amorphous InGaZnO4 (cooled at 3 K/ps), O atom (bonded to 2 In and 1 Ga; 2.57 Å from the defect) at an O vacancy holding one H (charge -1; as H on metal; the missing O was bonded to 1 In and 2 Ga; nearest metals Ga at 1.6 Å, In at 1.6 Å, Ga at 2.2 Å, In at 3.1 Å and Ga at 3.6 Å) by LAK on r²SCAN geometries (remark: such values missed their lab check; a learned potential made the glass; metals trap two of the electrons, and in HSE06 such forms are almost never as stable as charge +1) -> electric quadrupole coupling constant C_Q of the O-17 nucleus 5.21 MHz